Simulation summary

BaAtI (P4/nmm) was studied in r2SCAN+rVV10, where its density equals 5.89 g/cc and its energy relative to the most stable decomposition products equals 38 meV/atom. Li2ZrBr4Cl2 (Fddd) was studied in r2SCAN meta-GGA, where its magnetization M equals 0.00 μ_B/atom.